* amorphous InGaZnO₄ generated with a cooling rate of 270 K/ps, Zn atom (bonded to 5 O; 2.33 Å from the defect) at interstitial H (charge +1; as a hydroxyl; nearest metals Zn at 2.3 Å, In at 2.6 Å, Ga at 2.6 Å, Zn at 2.7 Å and In at 3.0 Å): r2SCAN (remark: such values missed their lab check; a learned potential made the glass) quadrupole coupling C_Q of ⁶⁷Zn 16.8 MHz, field-gradient asymmetry η 0.08
* amorphous In-Zn oxide (In:Zn = 1:3), Zn atom (bonded to 4 O; 3.06 Å from the defect) at an O vacancy (charge +2; the missing O was bonded to 1 In and 3 Zn; nearest metals In at 2.1 Å, Zn at 2.3 Å, Zn at 2.7 Å, Zn at 3.1 Å and Zn at 3.2 Å): LAK on r2SCAN geometries (remark: such values missed their lab check; a learned potential made the glass) quadrupole coupling C_Q of ⁶⁷Zn 16.0 MHz
* amorphous In-Ga-Zn oxide (In:Ga:Zn = 1:1:2), Zn atom (bonded to 4 O; 2.40 Å from the defect) at an O vacancy (charge +2; the missing O was bonded to 1 In, 1 Ga and 2 Zn; nearest metals Zn at 2.4 Å, Zn at 2.4 Å, Ga at 2.6 Å, Zn at 3.3 Å and Ga at 3.4 Å): HSE06 on r2SCAN geometries (remark: such values missed their lab check; a learned potential made the glass; includes a lasting rearrangement of the glass) quadrupole coupling C_Q of ⁶⁷Zn 30.6 MHz
* amorphous In-Ga-Zn oxide (In:Ga:Zn = 5:1:6), Zn atom (neighbours O at 1.98, 1.99, 2.15 and 2.16 Å; H at 1.74 Å; nearest metal Zn at 2.60 Å; 1.74 Å from the defect) at interstitial H (charge -1; as H on metal; nearest metals Zn at 1.7 Å, Zn at 1.7 Å, Zn at 1.8 Å, In at 2.9 Å and Zn at 3.3 Å): HSE06 on r2SCAN geometries (remark: such values missed their lab check; a learned potential made the glass; usually not the lowest form at this charge; includes a lasting rearrangement of the glass) quadrupole coupling C_Q of ⁶⁷Zn 14.5 MHz, field-gradient asymmetry η 0.70
* amorphous mixed oxide of indium, gallium and zinc in the atomic proportions 1:3:2, Zn atom (with a share of the trapped electrons; neighbours O at 1.98, 1.99 and 2.02 Å; nearest metal Ga at 2.36 Å; 4.23 Å from the defect) at an O vacancy holding one H (charge -1; as H on metal; the missing O was bonded to 2 In, 1 Ga and 1 Zn; nearest metals Ga at 1.8 Å, In at 1.9 Å, Zn at 2.6 Å, In at 3.0 Å and Ga at 3.6 Å): r2SCAN (remark: such values missed their lab check; a learned potential made the glass; it may ionize in a larger cell; metals trap two of the electrons, and in HSE06 such forms are almost never as stable as charge +1) quadrupole coupling C_Q of ⁶⁷Zn 11.6 MHz, field-gradient asymmetry η 0.37